DFT results

Formula  System  Method  Remark  Result
amorphous gallium zinc oxide with an atomic Ga:Zn ratio of 2:1  O atom (bonded to 2 Ga and 1 Zn; 3.47 Å from the defect) at an O vacancy holding one H (charge +1; as H on metal; the missing O was bonded to 2 Ga and 2 Zn; nearest metals Zn at 1.9 Å, Ga at 1.9 Å, Zn at 2.4 Å, Ga at 2.4 Å and Zn at 3.4 Å)  DFT (r2SCAN)  such values missed their lab check; a learned potential made the glass  nuclear quadrupole coupling constant C_Q of ¹⁷O 5.02 MHz; asymmetry parameter η of the electric field gradient tensor 0.21
amorphous In-Ga oxide (In:Ga = 3:1)  O atom (bonded to 1 In and 2 Ga; 3.08 Å from the defect) at interstitial H (charge -1; as H on metal; nearest metals In at 1.9 Å, In at 2.0 Å, Ga at 2.7 Å, In at 3.2 Å and In at 3.2 Å)  DFT (r2SCAN)  such values missed their lab check; a learned potential made the glass; usually not the lowest form at this charge; includes a lasting rearrangement of the glass; the sign means little, as η is near 1  nuclear quadrupole coupling constant C_Q of ¹⁷O -4.49 MHz; asymmetry parameter η of the electric field gradient tensor 0.90
amorphous indium gallium oxide with an atomic In:Ga ratio of 1:2  O atom (bonded to 1 In and 2 Ga; 2.79 Å from the defect) at an O vacancy holding one H (charge -1; as H on metal; the missing O was bonded to 2 In and 1 Ga; nearest metals Ga at 1.6 Å, In at 2.4 Å, In at 2.5 Å, Ga at 3.2 Å and Ga at 3.4 Å)  HSE06 on r2SCAN geometries  such values missed their lab check; a learned potential made the glass; metals trap two of the electrons, and in HSE06 such forms are almost never as stable as charge +1; includes a lasting rearrangement of the glass  nuclear quadrupole coupling constant C_Q of ¹⁷O 5.36 MHz
amorphous In-Ga-Zn oxide (In:Ga:Zn = 2:1:3)  O atom (bonded to 2 In and 2 Zn; 4.00 Å from the defect) at interstitial H (charge +1; as a hydroxyl; nearest metals In at 2.5 Å, In at 2.7 Å, In at 2.8 Å, Zn at 2.9 Å and Zn at 3.1 Å)  LAK on r2SCAN geometries  such values missed their lab check; a learned potential made the glass  nuclear quadrupole coupling constant C_Q of ¹⁷O 3.28 MHz
amorphous In-Ga-Zn-O (In:Ga:Zn = 3:2:1)  O atom (bonded to 3 In at 2.11 to 2.15 Å), sample 3, generated by quenching, no defect introduced  r2SCAN with semicore states  such values missed their lab check; a learned potential made the glass  nuclear quadrupole coupling constant C_Q of ¹⁷O 5.08 MHz
amorphous In-Ga-Zn-O (In:Ga:Zn = 1:1:2)  O atom (bonded to 2 Ga and 1 Zn; 3.41 Å from the defect) at an O vacancy (charge +2; the missing O was bonded to 1 Ga and 2 Zn; nearest metals Zn at 2.4 Å, Zn at 2.5 Å, Ga at 3.0 Å, Zn at 3.1 Å and Ga at 3.3 Å)  LAK on r2SCAN geometries  such values missed their lab check; a learned potential made the glass  nuclear quadrupole coupling constant C_Q of ¹⁷O 4.80 MHz
amorphous In-Ga-Zn-O (In:Ga:Zn = 3:1:1)  O atom (bonded to 1 In, 1 Ga and 1 Zn; 3.48 Å from the defect) at interstitial H (charge -1; as a hydroxyl; nearest metals Zn at 2.5 Å, In at 2.6 Å, In at 2.6 Å, Ga at 2.6 Å and In at 2.9 Å)  HSE06 on r2SCAN geometries  such values missed their lab check; a learned potential made the glass; metals trap two of the electrons, and in HSE06 such forms are almost never as stable as charge +1; includes a lasting rearrangement of the glass  nuclear quadrupole coupling constant C_Q of ¹⁷O 4.50 MHz
amorphous indium gallium oxide with an atomic In:Ga ratio of 1:1  O atom (bonded to 3 In and 1 Ga; to 2 In and 1 Ga without the defect; 3.66 Å from the defect) at an O vacancy holding one H (charge -1; as H on metal; the missing O was bonded to 1 In and 2 Ga; nearest metals Ga at 2.0 Å, Ga at 2.2 Å, In at 2.3 Å, In at 2.8 Å and In at 3.5 Å)  HSE06 on r2SCAN geometries  such values missed their lab check; a learned potential made the glass; metals trap two of the electrons, and in HSE06 such forms are almost never as stable as charge +1; includes a lasting rearrangement of the glass  nuclear quadrupole coupling constant C_Q of ¹⁷O 1.54 MHz